First-principles data

Q: What does SevenNet-0 (machine-learned potential) give for Cd1 Cs1 F6 Li1 Rb1 (F-43m) (remark: doubtful: the cell and its end members may not have kept one structure)?
A: The energy of mixing from Rb2LiCdF6 and Cs2LiCdF6 in the Fm-3m structure is 3.562 meV/atom.